Calculated properties

transition-state theory on RPBE//r2SCAN+rVV10 predicts that the etch step (*O)3SiF + HBr(g) → (*O)2SiBrF + *OH (HBr breaking the Si-O back bond) on amorphous SiO$_{2}$ surface with a coverage of 4.1 OH/nm² (Si center, neighbors before reaction F (1.58 Å), O (1.60 Å), O (1.61 Å) and O (1.63 Å), scission of the 1.63 Å bond, 1.45 nm² cell) (remark: r2SCAN+rVV10 missed its lab check on barriers; one patch of a glass that a learned potential made; one site of one small amorphous model; the reference surface relaxed to a lower form; the surface is metastable, as it has a lower form) has a log10 of the rate of crossing the barrier in s⁻¹ (from the gas at 1 Torr, per free site, 25 °C) of -22.2, a log10 of the rate of crossing the barrier in s⁻¹ (from the gas at 1 Torr, per free site, 250 °C) of -11.6 and a log10 of the rate of crossing the barrier in s⁻¹ (from the gas at 1 Torr, per free site, 600 °C) of -5.9. transition-state theory on HSE06-D3(BJ)//r2SCAN+rVV10 with a ωB97M-V cluster correction predicts that the etch step (*Ge)2(*GeH)GeCl + HF(g) → (*Ge)2GeClF + *GeH2 (HF breaking the Ge-Ge dimer bond) on Ge(100)(2×1) with two H atoms per dimer (one on each Ge) (cell area 1.28 nm²) (remark: r2SCAN+rVV10 missed its lab check on barriers) has a log10 of the rate of crossing the barrier in s⁻¹ (from the gas at 1 Torr, per free site, 25 °C) of -18.5, a log10 of the rate of crossing the barrier in s⁻¹ (from the gas at 1 Torr, per free site, 250 °C) of -9.1, a log10 of the rate of crossing the barrier in s⁻¹ (from the gas at 1 Torr, per free site, 600 °C) of -4.1, a log10 of the rate constant of crossing the barrier in s⁻¹ (from the adsorbed state, 25 °C) of -13.9, a log10 of the rate constant of crossing the barrier in s⁻¹ (from the adsorbed state, 250 °C) of -2.6 and a log10 of the rate constant of crossing the barrier in s⁻¹ (from the adsorbed state, 600 °C) of 3.4. transition-state theory on HSE06-D3(BJ)//r2SCAN+rVV10 predicts that the etch step (*Si)2(*SiCl)SiCl + H(g) → (*Si)(*SiCl)SiHCl + *Si• (H• breaking the Si-Si back bond) on Si(100)-(2×1) passivated with one Cl per dimer atom (two per dimer) (1.18 nm² supercell) (remark: this method missed its lab check on barriers; semilocal DFT tends to lower or remove radicals' barriers; the saddle may be that of another motion) has a log10 of the rate of crossing the barrier in s⁻¹ (from the gas at 1 Torr, per free site, 25 °C) of 4.9, a log10 of the rate of crossing the barrier in s⁻¹ (from the gas at 1 Torr, per free site, 250 °C) of 5.1 and a log10 of the rate of crossing the barrier in s⁻¹ (from the gas at 1 Torr, per free site, 600 °C) of 5.2. transition-state theory on HSE06-D3(BJ)//r2SCAN+rVV10 with a CCSD(T) cluster correction predicts that the reaction N-SiHCl2* + NH2 → N-SiHCl(NH2)* + Cl (ligand's substitution by a radical; following N-H* + SiHCl3 → N-SiHCl2* + HCl; the grafted Si is bonded to one NH of the surface) on β-Si$_{3}$N$_{4}$(0001) terminated with 6.0 NH$_{2}$ and 6.0 NH groups per nm² (1.50 nm² supercell) (remark: not checked against measurements; a barrierless path may exist; a higher saddle may lie on the way; a lower path may exist; the products lie above the transition state) has a log10 of the rate of crossing the barrier in s⁻¹ (from the gas at 1 Torr, per free site, 100 °C) of -3.3, a log10 of the rate of crossing the barrier in s⁻¹ (from the gas at 1 Torr, per free site, 200 °C) of -2.1, a log10 of the rate of crossing the barrier in s⁻¹ (from the gas at 1 Torr, per free site, 300 °C) of -1.3 and a log10 of the rate of crossing the barrier in s⁻¹ (from the gas at 1 Torr, per free site, 400 °C) of -0.7.